Simulation summary

ZnRhScMg (#216), Pt substituting for Rh, 1 in every 8 substituted by LDA => density of states within about 0.4 eV of the Fermi energy 0.612 states/eV per atom
RuZnSn4 (I4/mcm), Mn substituting for Ru, 1 in 4 by HISS (remark: doubtful: the k-mesh, or the interpolation on it, may be too coarse) => density of states within about 0.4 eV of the Fermi energy 0.119 states/eV per atom
Nb₃Sr₄O₁₀ (#139), neutral Sr vacancy (12-fold site), 34 atoms per supercell by r2SCAN => density of states within about 0.4 eV of the Fermi energy 0.213 states/eV per atom
HfU3N4 (Pm-3m) by PBEsol+SOC => density of states within about 0.4 eV of the Fermi energy 1.473 states/eV per atom, highest spin magnetic moment among all atomic sites 0.770 μB, largest orbital moment magnitude on any atom 0.780 μB, mixing energy relative to UN and HfN in the Fm3̄m structure -3.703 meV atom⁻¹
GaInTi₂ (#123) by HISS => density of states within about 0.4 eV of the Fermi energy 0.459 states/eV per atom
Sc₄As₂SeS (#10), neutral N at an interstitial site, 32 atoms per supercell by r2SCAN => density of states within about 0.4 eV of the Fermi energy 0.368 states/eV per atom
ZrMo2SiC4 (P3m1), In substituting for Zr, 1 in 4 by PBEsol => density of states within about 0.4 eV of the Fermi energy 0.416 states/eV per atom
In₉Mg₂Sr (#123), Au substituting for Mg, 1 in every 8 substituted by optPBE-vdW => density of states within about 0.4 eV of the Fermi energy 0.445 states/eV per atom
Ni₃Pt₃Fe₂ (#98), neutral Ni vacancy (next to 4 Fe, 4 Ni and 4 Pt), 32 atoms per supercell by HISS => density of states within about 0.4 eV of the Fermi energy 0.249 states/eV per atom, spin polarization ratio near the Fermi energy -18.62 %, net magnetic moment of the simulation cell (spin only) 41.1 μB, highest spin magnetic moment among all atomic sites 3.541 μB
Zn₃Ni₂Ge (#227), Fe substituting for Ni, 1 in every 8 substituted by PBEsol => density of states within about 0.4 eV of the Fermi energy 0.388 states/eV per atom, spin polarization ratio near the Fermi energy -8.71 %, highest spin magnetic moment among all atomic sites 1.222 μB
GaCoRuSi (#216) by BLYP => density of states within about 0.4 eV of the Fermi energy 0.452 states/eV per atom
Pt₅Ni₃Si₈Ge₈ (#139) by PBEsol => density of states within about 0.4 eV of the Fermi energy 0.357 states/eV per atom, ω_max(Γ) of the simulation cell 418.6 1/cm, mixing energy relative to NiSiGe and PtSiGe in the P4/mmm structure 14.36 meV atom⁻¹